Compound; Space group; Case; Functional; Result
Fe₉Ge; C2/m; at 10 GPa; DFT-r2SCAN; lowest ω_opt(Γ) (< 0 if imaginary) 143.1 cm-1
TaWSe₃Te; P3m1; biaxially strained by +1.5% in the (0001) plane; r²SCAN+rVV10; lowest ω_opt(Γ) (< 0 if imaginary) 19.03 cm-1
In₅GaAl₂O₁₂; P1; biaxially strained by +1% in the (100) plane; DFT-r2SCAN; "lowest ω_opt(Γ) (< 0 if imaginary) 108.6 cm-1; mean clamped-ion dielectric constant 3.985; polarization-averaged long-wavelength refractive index 1.996"
YGaH6; R-3m; -; DFT-r2SCAN; lowest ω_opt(Γ) (< 0 if imaginary) -456.5 cm-1
TaPdGeSi; Pmn2₁; -; DFT-PBEsol; lowest ω_opt(Γ) (< 0 if imaginary) 70.31 cm-1
Zr2VMo2; R-3m; -; DFT-PBEsol; lowest ω_opt(Γ) (< 0 if imaginary) 150.2 cm-1
SnGe₃; R3̄m; -; SevenNet-l3i5 (machine-learned potential); lowest ω_opt(Γ) (< 0 if imaginary) 33.55 cm-1
Sc2TeSe3; P1; -; SOGGA; lowest ω_opt(Γ) (< 0 if imaginary) 46.95 cm-1